Simulation summary

Q: What does r²SCAN+rVV10 give for an F atom (bonded to N; one of 3 alike) of intact adsorbed NF3 on bare Mo(110) surface (coverage 0.89 per nm²) (remark: at best metastable, as a reacted form is lower)?
A: The F-N bond distance is 1.39 angstrom and the height z (z = 0 at the top heavy atom of the adsorbate-free surface) is 3.1 angstrom.

Q: What does r²SCAN+rVV10 give for a surface F atom (bonded to N of the adsorbate; 1.5 Å above the adsorbate-free surface's top heavy atom) beside reacted NH (turned into FHN (with F from the slab, on Al)) on fluorinated α-Al$_{2}$O$_{3}$(0001) (15.3 bridging F/nm²) (coverage 0.73 per nm²) (remark: other products may be lower)?
A: The F–N bond length to the adsorbate is 1.42 angstrom.

Q: What does r²SCAN+rVV10 give for an F atom (in F2N; bonded to N; one of 2 alike) of reacted NF3 (split into F2N (on Ge) and F (on Ge)) on p(2×2) asymmetric-dimer reconstruction of clean Ge(100) (coverage 0.78 per nm²) (remark: other products may be lower)?
A: The F-N bond distance is 1.43 angstrom and the height z (z = 0 at the top heavy atom of the adsorbate-free surface) is 1.1 angstrom.

Task: estimate the r²SCAN+rVV10 result for an F atom (bonded to N; one of 3 alike) of intact adsorbed NF3 on bare RuAl(110) surface (coverage 1.00 per nm²) (remark: at best metastable, as a reacted form is lower).
Answer: F-N bond distance 1.42 angstrom and height z (z = 0 at the top heavy atom of the adsorbate-free surface) 2.9 angstrom